Computed values

| formula | system | method | remark | result |
|---|---|---|---|---|
| CHCHCCHCHC(a) → CCHCHCCHC(a) + H(a) on the Ru(10-11) facet | - | rev-vdW-DF2 | this method missed its lab check | energy barrier for the surface reaction from the adsorbed initial state 0.45 eV |
| SiClCH3* → CH3* + SiCl* on Mo(110) | - | r²SCAN+rVV10//rev-vdW-DF2 | the same calculation in rev-vdW-DF2 missed its lab check | energy barrier for the surface reaction from the adsorbed initial state 0.33 eV |
| Al(C2H5)3Cl(ads) → Al(C2H5)2Cl(ads) + C2H5(ads) on Al-terminated theta-CuAl2(001) | - | r²SCAN+rVV10//rev-vdW-DF2 | the same calculation in rev-vdW-DF2 missed its lab check | energy barrier for the surface reaction from the adsorbed initial state 0.41 eV |
| the reaction AlH(N(CH3)3)* → AlH* + N(CH3)3* on Ni(111) | - | rev-vdW-DF2 | this method missed its lab check; only an estimate, as no saddle converged; further bonds break past the saddle | energy barrier for the surface reaction from the adsorbed initial state 1.23 eV |
| Al(CH3)3F* → Al(CH3)2F* + CH3* on Rh(111) | - | optB88-vdW//rev-vdW-DF2 | the same calculation in rev-vdW-DF2 missed its lab check; a bond is so stretched that an adsorbate may be little more than its pieces; a pose with a barely broken bond is lower; the path may not begin at the reactant's pose; DFT didn't follow the whole path | energy barrier for the surface reaction from the adsorbed initial state 0.20 eV |
| the reaction AlHCl* → AlCl* + H* on Ir(111) | - | RPBE//rev-vdW-DF2 | a bond is so stretched that an adsorbate may be little more than its pieces | energy barrier for the surface reaction from the adsorbed initial state 0.18 eV |
| SiClCH3(a) → CH3(a) + SiCl(a) at the Si-terminated MoSi2(112) surface, tetragonal polymorph | - | RPBE//rev-vdW-DF2 | - | energy barrier for the surface reaction from the adsorbed initial state 1.33 eV |
| scission of chemisorbed Si3H8 into adsorbed SiH3SiHSiH3 and adsorbed H on CsCl-type RuSi(110) with Ru/Si termination | - | RPBE//rev-vdW-DF2 | an adsorbate has partly split; the surface itself rearranges; it probably has a faster way to split | energy barrier for the surface reaction from the adsorbed initial state 0.70 eV |
| elementary step Ni(PF3)2* → Ni(PF3)* + PF3* on NiAl(110) with mixed Al/Ni termination | - | RPBE//rev-vdW-DF2 | - | energy barrier for the surface reaction from the adsorbed initial state 0.56 eV |
| C2H5* → C2H4* + H* on Al-terminated RuAl(100) with 9.3 Al/nm² preadsorbed | 1.07 nm² cell | RPBE//rev-vdW-DF2 | - | energy barrier for the surface reaction from the adsorbed initial state 1.67 eV; reverse reaction barrier with respect to separately adsorbed products 0.97 eV; ΔΔE_TS (covered − clean, each vs. gas phase) 0.58 eV |